Computed values

crystal; space group; system; theory; remark; result
indium gallium zinc oxide (ZnInGaO₄); R3m; point defect Er_Zn, ordered approximant, net defect charge +1 e; HSE06 (partly with r2SCAN force constants) + T-matrix; "not checked against measurements; the defect's scattering is probably a little low; a weak resonance can come from the cell's size; the real, disordered material conducts heat much less well"; resonant frequency of phonon–defect scattering 2.2 THz
SnCl₃(OH)²⁻ ion in water solution; -; singlet, see-saw structure; B3LYP-D4/C-PCM with no outer waters; -; "shortest bonded Sn–Cl distance 2.620 angstrom; longest Sn–Cl bond distance 2.971 angstrom; Sn–OOH distance 2.112 angstrom"
isolated Al adatom on Al(111); -; before reaction with the surface; RPBE; the same calculation in r2SCAN+rVV10 missed its lab check; energy gain on adsorption of an isolated atom, E(slab) + E(free atom) − E(adatom/slab) 2.45 eV
polar orthorhombic HfO₂ (S.G. 29, Pca21), 1.56% O site vacancies, uncompensated; -; at zero stress, Hf₃₂O₆₃ supercell without domain walls, tensor axes: 1 long axis, 3 along P (P = 0 in fluorite); r2SCAN+rVV10; -; "clamped-ion term e33^(0) 0.63 C/m²; e33 (internal-strain contribution) -2.15 C/m²; frozen-ion elastic constant C33 447 GPa"
non-crystalline In-Zn oxide of metal composition In:Zn = 5:1; -; "O atom (bonded to 3 In and 1 Zn; 3.58 Å from the defect) at interstitial H (charge -1; as a hydroxyl; nearest metals Zn at 2.5 Å, In at 2.6 Å, In at 2.8 Å, In at 2.9 Å and In at 2.9 Å)"; r²SCAN; "such values missed their lab check; a learned potential made the glass; it may ionize in a larger cell; metals trap two of the electrons, and in HSE06 such forms are almost never as stable as charge +1; includes a lasting rearrangement of the glass"; "oxygen-17 quadrupolar coupling C_Q -2.03 MHz; ηQ 0.82"
β-Si₃N₄(0001) surface with OH and NH densities of 6.0 and 6.0 nm⁻², respectively; -; (1-ethyl-1,4-cyclohexadiene)(ethylbenzene)ruthenium adsorbed, surface cell area 1.50 nm²; optB88-vdW//r2SCAN+rVV10; "not checked against measurements; the slab has a lower form"; adsorption energy for molecular (undissociated) adsorption, negative if favorable -1.06 eV
polar orthorhombic (Pca21) HfO₂ with Ni on 9.38% of the cation sites and compensating vacancies on 4.69% of the O sites; -; σ = 0, Hf₂₉Ni₃O₆₁ SQS (one configuration), homogeneous P reversal through Pbcm, O anions traversing the metal planes; HSE06 on r2SCAN+rVV10 geometries; -; calculated band-gap energy (at the transition state) 4.00 eV
a-Al₂O₃ slab with 7.2 surface OH per nm²; -; "Mo(CO)6 adsorbed on a full inhibitor layer of ethanethiol (bound by EtSH + OH* → C2H5S* + H2O; 4.5 per nm²), 1.11 nm² supercell, gas pressure 10 Pa"; transition-state theory on rev-vdW-DF2//r2SCAN+rVV10; "not checked against measurements; one patch of a glass that a learned potential made; the slab has a lower form; with estimated vibrations"; base-10 logarithm of the equilibrium fractional coverage of the intact adsorbate at 250 °C, without reactions -9.8
clean (110) surface of tungsten; -; "Mo(CO)6 adsorbed on a full inhibitor layer of (dimethylamino)trimethylsilane (bound by SiMe3(NMe2) → SiC5H14N* + ½ H2; 2.0 per nm²), surface cell area 1.48 nm²"; r2SCAN+rVV10; "not checked against measurements; it binds more strongly between the inhibitors"; adsorption energy for molecular (undissociated) adsorption, negative if favorable -0.47 eV
gaseous Ir(C5Me5)(cod); -; cod: 1,5-cyclooctadiene; PBE0-D3(BJ); -; "molecular dipole moment 2.15 D; HOMO energy level -5.20 eV; calculated E_LUMO − E_HOMO 4.89 eV; E_ZPVE 1065.6 kJ/mol; standard-state entropy at 298 K 607 J/(mol K); strongest infrared absorption peak, harmonic wavenumber 3004 cm^-1"
two-atom system of uncharged La and Hg in free space; -; positive sign corresponds to δ+ on Hg, lowest electronic state obtained; scalar-relativistic r2SCAN; -; "dipole moment at a separation of 0.9 Å 0.96 D; dipole moment at a separation of 1 Å -1.38 D; dipole moment at a separation of 1.1 Å -3.07 D; dipole moment at a separation of 1.2 Å -4.66 D; dipole moment at a separation of 1.3 Å -5.85 D; dipole moment at a separation of 1.4 Å -6.68 D"
gaseous tetraethylgermane (GeEt4); -; "C atom (bonded to 3 H and C; one of 4 alike), molecule in isolation"; HSE06 ΔSCF on r2SCAN+rVV10 geometries; -; "C 1s photoelectron peak position on a vacuum-referenced binding-energy scale calibrated with one experimental line 290.37 eV; C 1s XPS peak shift in binding energy, referenced to C with 4 bonded H neighbours in CH₄ vapour -0.47 eV"